First-principles data

formula  symmetry  system  functional  remark  result
Ru₃Cr  Pmmn  -  HSE06 hybrid DFT  -  DOS near EF (about ±0.2 eV) 0.757 states/eV per atom
Cd₃MgS₂Se₂ (11-20) surface  R3m  10.5 Å slab  HSE06 hybrid DFT  -  calculated energy band gap 2.50 eV
Al₇AgCa₂  P4mm  neutral vacancy on the Al sublattice (site 3 of 5), cell size N_atoms = 40  HSE12s  -  DOS near EF (about ±0.4 eV) 0.247 states/eV per atom
MgHg2SeTe2  Cm  (010) surface, 9.0 Å film  GGA-PBEsol  -  surface energy γ 0.22 J m⁻²
Mo₃Nb₂Ta (0 1 0) surface  Amm2  6.4 Å slab  MS-B86bl  doubtful: it includes the strain energy of another functional's geometry  surface energy γ 3.28 J m⁻²
Ga₂Pt₂Ba  P4/nmm  -  GGA-PBEsol  without LO-TO splitting  ω_max(Γ) 196 cm-1
RuThSi₃  I4mm  neutral Ru-on-Th antisite defect, 25-atom cell, chemical potentials of the pure elements  PET-OMat-S (machine-learned potential)  -  energy of formation 4.25 eV
triclinic Bi₂Rh  -  neutral vacancy on the Rh sublattice (site 2 of 2), cell size N_atoms = 24  GGA-PBEsol  -  DOS near EF (about ±0.4 eV) 0.405 states/eV per atom